According to hybrid DFT (HSE06), Ti incorporated on the Hf sublattice in m-HfO2 (net spin 0 μB at charge 0 and 1 μB at charge -1) (remark: such values missed their lab check) has an emission FWHM at 0 K for electron capture in charge state 0 of 0.59 eV.